Formula; Symmetry; Case; Theory; Remark; Result
tetragonal CoRh8; I4/mmm; -; r2SCAN meta-GGA; not the ground state; energy of formation 0.0 eV per atom
C15 Co2Nb; Fd-3m; tin on the cobalt site, substituted fraction x = 1/16; r2SCAN-L; doubtful: it includes the strain energy of another functional's geometry; substitution energy 0.6 eV